Simulation summary

* Pd5Cu2Sb [I4/mmm]: PET-OMat-S (machine-learned potential) elastic constant C44 69.55 GPa, Poisson's ratio (Hill average) 0.363, longitudinal speed of sound in a polycrystal 4.418 km/s, transverse speed of sound in a polycrystal 2.048 km/s, elastic Debye temperature 278.1 K
* CsLaIn2Cl6 [No. 146]: AM05 volume 38.4 Å³/atom
* C10H14O4Pt [No. 2]: CAM-B3LYP calculated smallest direct gap 6.743 eV
* TaNb2Mo2W6 [Cm], -1% biaxial strain in the (100) plane: HSE03 density of states within about 0.4 eV of the Fermi level 0.379 states/eV per atom